Calculated properties

At the DFT-PBEsol level, Cd₃Cu₂O₈Sn₃ [C2] shows a volume of 14.5 Å³ per atom. According to DFT (LDA), BNi₂ [I4/mcm] has a density of states within about 0.2 eV of the Fermi level of 0.633 states/eV per atom. At the DFT (LDA) level, Ge₅S₄Se₆ [P3̄m1] (+1.2% biaxial strain parallel to (0001)) shows a density of states within about 0.4 eV of the Fermi level of 0.255 states/eV per atom, an energy relative to the unstrained cell of 2.618 meV/atom and a mean in-plane stress, positive in tension of 1.689 GPa. According to DFT-PBE, GeMoSi₃W [Amm2] has a longest distance from Ge to its first shell of neighbours of 2.675 Å. At the DFT-PBEsol level, Hf₂KLaSe₆ [P4/mmm] shows a lattice constant a of 5.137 Å, a lattice constant c of 10.24 Å, a density of 6.200 g/cm³ and a mean distance to the nearest neighbour of 2.762 Å. At the PBE+U level, O₂Ti [Fd3̄m] (-1.2% biaxial strain parallel to (001)) shows an energy relative to the unstrained cell of 1.254 meV/atom and a mean in-plane stress, positive in tension of -0.648 GPa. At the DFT-PBE level, Si₃TiV₄ [I4/mcm] shows a lattice constant a of 9.537 Å and a lattice constant c of 4.729 Å. At the SevenNet-0 (machine-learned potential) level, Ir₂RhTa [P4/mmm] shows a bulk modulus of 307 GPa. According to GFN1-xTB (tight binding), Ga3AlP4 [Cm] (+1.5% biaxial strain in the (001) plane) has an energy relative to the unstrained cell of 3.817 meV/atom and a mean in-plane stress, positive in tension of 1.814 GPa. At the DFT (LDA) level, a sheet of In3Ga5Se8 (-1% biaxial strain in its plane) (remark: doubtful) shows an electron affinity of 4.03 eV. At the DFT-PBEsol level, LiNbO3-type MnO₃Sn (remark: not the ground state) shows a formation energy of -1.56 eV per atom. According to MACE-MPA-0 (machine-learned potential), CoFeLa₂O₆ [P1̄] has a shear modulus (Hill average) of 40.02 GPa, a Young's modulus (Hill average) of 109.0 GPa, a Poisson's ratio (Hill average) of 0.362, a longitudinal speed of sound in a polycrystal of 5.301 km/s, a transverse speed of sound in a polycrystal of 2.468 km/s and an elastic Debye temperature of 358.0 K. At the DFT-PBEsol level, Fe₂PdPt [P4/mmm] (AFM, alternating (001) planes) shows a magnetic moment of 0.00 μB per atom. According to PET-OMat-S (machine-learned potential), Cu₅Mo [Cm] has a formation energy of 0.19 eV per atom. According to DFT (LDA), CoFe₃NiPt [P3m1] ((0001)-plane biaxial strain: -2.25%, cell clamped out of plane) has a magnetic moment of 1.34 μB per atom. At the PBE+U level, Nb₂O₁₀TaV [Pm] (at a pressure of 1.5 GPa) shows a hole mass (harmonic mean over directions) of 2.210 m_e. According to GFN1-xTB (tight binding), rock-salt PbTe [Fm3̄m] (+2.4% biaxial strain parallel to (111)) has an energy relative to the unstrained cell of 7.677 meV/atom and a mean in-plane stress, positive in tension of 1.663 GPa. According to PET-OMat-S+D3(BJ) (machine-learned potential), Mo4Se7Te [Cm] has a lowest optical phonon at the zone centre (negative if imaginary) of 25.00 cm⁻¹. At the PET-OMAD-S (machine-learned potential) level, ZrTiSiGe [Pm] (+0.75% biaxial strain in the (001) plane) shows a volume of 16.6 Å³ per atom. At the DFT-PBEsol level, InN₂Sc [P4/mmm] (uniaxial [100] strain of -1.5%) shows a lattice constant c of 4.632 Å, a density of 6.582 g/cm³, a mean distance to the nearest neighbour of 2.262 Å, a shortest distance from N to its first shell of neighbours of 2.262 Å, a longest distance from N to its first shell of neighbours of 2.316 Å and a mean transverse strain of 0.357 %. At the mBJ level, SrAl2HfO6 [Imm2] shows a calculated smallest direct gap of 5.601 eV. At the PBEsol+D3 level, Cs2Sn2Cl3Br3 [P-4m2] (remark: doubtful: it includes the strain energy of another functional's geometry) shows a formation energy of -1.71 eV per atom. According to PET-OMat-S (machine-learned potential), Al₂CGeMg [P3m1] (uniaxial [0001] strain of +1.2%) has an energy relative to the unstrained cell of 0.448 meV/atom and a uniaxial stress, positive in tension of 0.813 GPa. At the DFT-PBEsol level, Ge3Sn3N8 [C2] shows an electron effective mass of 0.12 electron masses. According to DFT-PBE, Hg₂MnO₆Ti [P4/mmm] has a magnetic moment of 0.30 μB per atom. At the DFT (LDA) level, Li₂MnS₄Sn [I4̄2m] shows a volume of 20.5 Å³ per atom. According to DFT-PBEsol, Hf₂InKSe₆ [Amm2] has a density of states within about 0.2 eV of the Fermi level of 0.221 states/eV per atom. According to DFT-PBE, CSi₇ [Amm2] ((001)-plane biaxial strain: -3.6%, cell clamped out of plane) has a density of states within about 0.2 eV of the Fermi level of 0.113 states/eV per atom, an energy relative to the unstrained cell of 35.20 meV/atom and a mean in-plane stress, positive in tension of -9.360 GPa. At the DFT-PBEsol level, NbO₆Pb₂Sc [Pmm2] (+1.6% uniaxial deformation along [010], cell otherwise fixed) (remark: doubtful) shows a hole mass (harmonic mean over directions) of 0.535 m_e. At the DFT-PBEsol level, AlGaIn₂O₆ [P6̄m2] ((112̄0)-plane biaxial strain: +2%, cell clamped out of plane) (remark: doubtful) shows a hole mass (harmonic mean over directions) of 1.840 m_e. According to AM05, O₈SiSn₃ [Cmmm] (at a pressure of 20 GPa) has a calculated smallest direct gap of 1.962 eV. At the BLYP level, triclinic NiO₆V₂ shows a largest spin moment on one atom of 1.403 μB.